Na2CsNbO4 (I-42m) (on the lattice of Na2TlNbO4) was studied in GAM, where its ε$_s$ equals 6.2. Within GGA-PBEsol, Nb$_6$MoSn (Pm$\bar{3}$, no. 200) (remark: doubtful) is found to have a DOS within ~0.2 eV of E$_F$ of 0.670 states/eV per atom. Within MACE-MPA-0 (machine-learned potential), Sr$_3$CaS$_3$O (P4/mmm, no. 123) is found to have a polycrystalline shear modulus in the Voigt-Reuss-Hill approximation of 36.34 GPa, a Young's modulus (Voigt–Reuss–Hill average) of 88.85 GPa, a highest zone-center phonon frequency of the computed cell of 246.3 cm-1, a Hill-averaged Poisson ratio of 0.222, a polycrystalline longitudinal elastic wave velocity v$_l$ of 5.400 km s⁻¹ and a S-wave velocity of the polycrystalline material of 3.226 km s⁻¹. Within r²SCAN, BeHgSn$_2$As$_4$ (I$\bar{4}$, no. 82) (remark: doubtful) is found to have a Tr(κ$_L$)/3 at 300 K of 4.649 W/mK, a lattice thermal conductivity perpendicular to the c axis at 300 K of 5.046 W/mK, a c-axis κ$_{lat}$ at 300 K of 3.855 W/mK and a κ$_l$,avg (300 K, no isotope scattering) of 4.743 W/mK. AlAsSiSe (P3m1, no. 156) (-1% [11$\bar{2}$0] uniaxial strain) was studied in rVV10, where its E$_{strain}$ equals 0.731 meV atom⁻¹ and its applied uniaxial stress (σ > 0 for tension) equals -0.974 GPa. TiTaSi$_2$ (P2/m, no. 10) was studied in GGA-PBEsol, where its incompressibility equals 166 GPa. Hf$_2$ZrCN$_2$ (P3m1, no. 156) was studied in r²SCAN+SOC, where its DOS within ~0.2 eV of E$_F$ equals 0.260 states/eV per atom. WTlOI3Br (Cm) was studied in optB86b-vdW (remark: doubtful: it includes the strain energy of another functional's geometry), where its E$_{form}$ equals -1.02 eV/atom.